Computed values

CH3CH(CH3)O/C54-TiSi2(131) adlayer (Si/Ti-terminated substrate, axes a < b < c), slab cell with a surface area of 1.11 nm² by RPBE//rev-vdW-DF2 (remark: not checked against measurements; a forced packing, past saturation) -> E_f/adsorbate (mean) at 6.3 per nm², gas references CH4, H2O and H2 3.19 eV
the gas-phase dissociative electron attachment e⁻ + SnH2Me2 → SnH2Me⁻ + CH3 by r2SCAN-D4//ωB97X-D3(BJ) (remark: not checked against measurements) -> thermochemical threshold at 0 K 1.00 eV
amorphous indium-gallium oxide (1:1 In:Ga), O atom (bonded to 2 In and 1 Ga; 3.20 Å from the defect) at an O vacancy holding one H (charge +1; as H on metal; the missing O was bonded to 2 In and 1 Ga; nearest metals In at 1.8 Å, In at 2.0 Å, Ga at 2.8 Å, In at 3.6 Å and Ga at 3.7 Å) by r2SCAN meta-GGA (remark: not checked against measurements; a learned potential made the glass; includes a lasting rearrangement of the glass; without the cell's charged background, about 0.2 eV higher per unit of positive charge; with the core hole its sign may differ) -> initial-state O 1s binding energy relative to the average for oxygen in the defect-free film -0.03 eV, initial-state ΔBE(O 1s) vs. the same atom without the defect 0.14 eV
interstitial F in amorphous Ga2O3, at a site where it rests at charge -1 as a fluoride ion, with F bonded to Ga at 1.97 Å, Ga at 2.26 Å, Ga at 2.32 Å, Fermi level at the conduction band minimum, against ½F2 by r2SCAN meta-GGA (remark: a learned potential made the glass; not checked against measurements; one site in one model) -> formation energy in charge state -1 -3.30 eV
H-terminated Si(100)-(2×1) with one H per dimer atom, reaction Si-H* + Ru(EtCp)(dmpd) → Si-Ru(EtCp)* + Hdmpd (ligand exchange on a hydrogen-ended surface; dmpd = 2,4-dimethylpentadienyl), in-plane supercell area 1.18 nm² by r2SCAN+rVV10 (remark: not checked against measurements) -> barrier height referenced to the adsorbed state 1.36 eV, ETS − E(separated reactants) 0.79 eV, barrier for the back reaction of the adsorbed products 1.40 eV, overall activation energy, largest rise from any state to a later one, with desorption included 1.54 eV
Q³ α-cristobalite SiO2(101) surface (4.9 SiOH nm⁻²), band of the N-H stretch of NH bonded to Hf and N (one mode per cell) at the reacting site after the step O-HfCl3* + N2H4 → O-HfCl2(NHNH2)* + HCl (earlier: HfCl4 binds at O-H and loses Cl as HCl), 1.6 nm² per periodic cell by r2SCAN+rVV10 (remark: the product may have lower forms) -> average interatomic distance in the bonds that stretch 1.015 Å, interatomic force constant along the bond axis, from the Cartesian Hessian 41.5 eV/Å²
polar orthorhombic (Pca21) ZrO2 with Al on 6.25% of the cation sites and compensating vacancies on 1.56% of the O sites, (001) film at -3% biaxial strain, one quasi-random Zr30Al2O63 cell, uniform polarization reversal with oxygen crossing the cation planes, through Pbcm by DFT (PBEsol) (remark: the same calculation in r2SCAN+rVV10 missed its lab check; real films switch at far lower fields) -> intrinsic switching field from the maximum slope of the energy path, forward 14.1 MV/cm, intrinsic Ec from the steepest slope of the path (backward) 10.8 MV/cm
non-crystalline TiO2 with 4.1 OH groups per square nanometre and Ru(CO)3(tmm·H) grafted onto O by reaction of Ru(tmm)(CO)3 with a surface O-H group, reaction Ru(CO)3(tmm·H)* + H2 → RuH(CO)3(tmm·H)* + H* (with that H on an atom that held the fragment, and then RuC7H8O3 leaves to the gas), in-plane cell area 1.46 nm² by HSE06-D3(BJ)//r2SCAN+rVV10 (remark: not checked against measurements; a lower path may exist; one patch of a glass that a learned potential made) -> surface reaction barrier starting from the adsorbed state 1.19 eV, energy of the transition state with respect to the separated reactants 1.09 eV
WSe2 (tungsten diselenide) [P6_3/mmc, no. 194], 2H by r2SCAN+rVV10 -> unit-cell edge length a 3.301 Å, c lattice constant 13.171 Å
gas-phase reaction Fe(nacnac)2 → Fe(nacnac) + nacnac, nacnac: N,N'-dimethyl-2,4-pentanediiminato by a collision-limit estimate on ωB97M-V//PBE0-D3(BJ) (remark: not checked against measurements; a ground state's spin is unsure) -> upper-limit estimate of log10(k∞ / s⁻¹) at T = 200 °C -26.3, upper-limit estimate of log10(k∞ / s⁻¹) at T = 300 °C -18.0, upper-limit estimate of log10(k∞ / s⁻¹) at T = 400 °C -12.2
Ni3Si [Pm-3m], O trapped at a vacancy of Si, O next to 4 Ni, including the vacancy's formation, O taken from O2 gas, removed Si referred to the pure element by r2SCAN+rVV10 on rescaled r2SCAN geometries (remark: not checked against measurements) -> heat of solution without zero-point correction 3.31 eV, solution energy including r2SCAN zero-point energy 3.32 eV
O vacancy with added H near the interface of Al2O3 on GaN(0001), amorphous Al2O3 on GaN(0001) (Ga face), interface no. 1, 0.8 Å from the interface into the Al2O3 by TASK (remark: one site in one model; the passivant doesn't stay bonded at the defect; includes a wider rearrangement of the stack; its depth differs with its charge; the same calculation in HSE06 missed its lab check) -> defect transition level (+3/+1) above EV of GaN 0.82 eV
the gas-phase reaction Al(CH3CH(CH2)CH3)Br2 → AlHBr2 + CH3C(CH2)CH3 by transition-state theory on r2SCAN-D4//PBE0-D3(BJ) with Lindemann falloff (remark: the same calculation in ωB97M-V missed its lab check on main-group rates; the saddle lies below the separated products) -> lg(k/s⁻¹) at 300 °C in 100 Pa of N2 3.1
aqueous-phase, H2PO4⁻-mediated Si–N hydrolysis of the SiN_x cluster model Si(OH)3-N(SiH3)2, explicit solvation by 3 further H2O, 1 mol dm⁻³ etchant, by an associative mechanism by PBE0-D3(BJ)/SMD//B3LYP-D4 (remark: this method missed its lab check) -> reactant-complex free energy at 25 °C, referenced to the free reactants -0.7 kJ mol⁻¹, free energy of the Si–O bond-forming transition state TS1 relative to the isolated reactants at 25 °C 81.7 kJ mol⁻¹, G(adduct intermediate) − G(separated reactants) at 25 °C 67.3 kJ mol⁻¹, relative free energy of the product complex (PC) at 25 °C, with the sum of the isolated reactants set to zero -27.5 kJ mol⁻¹
the gas-phase reaction CH3CH2CH2CH2CH3 → CH3CH2CH2CHCH2 + H2 by optB88-vdW//PBE0-D3(BJ) (remark: not checked against measurements) -> ΔH_298K of reaction 114.1 kJ mol⁻¹
CoCl2/purge/Al(N(CH3)2)3/purge/H2/purge sequence for thermal ALD of CoAl on Al/Co-terminated CoAl(110), doses: 10 Pa for 2 s then 100 Pa for 10 s then 100 Pa for 10 s, with 5 s purges by a mean-field microkinetic model on rev-vdW-DF2 (worse than guessing on published processes) (remark: this model missed its lab check; growth from the precursor alone may be false; unlimited, CVD-like growth from an endless supply of gas, with solid CoCl2 favoured; the amount may depend on the film's assumed reach; growth may be false, as a reactant would probably just condense) -> net number of Al atoms deposited per unit area per cycle at 200 °C 34 atoms/nm², net number of Co atoms deposited per unit area per cycle at 200 °C 34 atoms/nm²
CrB-type vanadium monoboride, after r2SCAN structural relaxation, unit cell with c < a < b by HSE06 + Boltzmann transport with a constant mean free path (remark: not checked against measurements) -> orbital contribution to the transverse MR ratio (3-axis avg., B·λ = 100 T·nm) 1.6 %, orbital contribution to the transverse MR ratio (3-axis avg., B·λ = 1000 T·nm) 51 %, longitudinal orbital magnetoresistance Δρ/ρ at Bℓ = 100 T nm, averaged over three axes 1.1 %, longitudinal orbital magnetoresistance Δρ/ρ at Bℓ = 1000 T nm, averaged over three axes 31 %
formation of the NHF⁺/H⁻ ion pair in electron collisions with free NH2F molecules by B2GP-PLYP-D3(BJ)//ωB97X-D3(BJ) (remark: not checked against measurements; a ground state's spin is unsure) -> thermochemical threshold at 0 K 15.02 eV
corundum (alumina), K_i by DD-RSH-CAM (remark: a lower state may be missing; the carriers may be the host's own; the host's gap may be too wide; this method missed its lab check) -> (+1/0) charge transition level above the VBM 8.60 eV, (+1/0) charge transition level below the CBM 1.38 eV
diffusion of the Ti vacancy along the Σ5 (310)[001] symmetric tilt grain boundary in rock-salt TiN by r2SCAN meta-GGA (remark: not checked against measurements) -> Em along [001] 3.01 eV, Em along [1-30] 2.31 eV, minimum migration barrier over directions, relative to the bulk value -1.56 eV, migration barrier in the easiest direction minus the bulk's, plus the segregation energy -1.88 eV
pair of neutral N and Br atoms in vacuum, energies in the center-of-mass system, collision at zero impact parameter, lowest state found by scalar-relativistic PBE0 (remark: not checked against measurements) -> turning-point distance for a collision energy of 1000 eV 0.3986 Å, turning-point distance for a collision energy of 3000 eV 0.2518 Å
SiHF3 adsorbed on the Ir(211) surface by rev-vdW-DF2 (remark: this method missed its lab check on binding energies) -> Gibbs adsorption energy within the harmonic approximation at 200 °C and 10 Pa 0.83 eV, Gibbs adsorption energy within the harmonic approximation at 300 °C and 10 Pa 1.04 eV, Gibbs adsorption energy within the harmonic approximation at 400 °C and 10 Pa 1.25 eV
the reaction cyclo[C(CHCH)CHCHCHCHCH]* + O* → cyclo[C(CHC)CHCHCHCHCH]* + OH* on Ru(10-11) by RPBE//rev-vdW-DF2 -> ETS − EIS, with the reactants adsorbed separately as the initial state 1.37 eV
BaSiZn [P6_3/mmc, no. 194], after r2SCAN structural relaxation by LAK -> vF (Fermi-surface average) 4.91 ×10⁵ m/s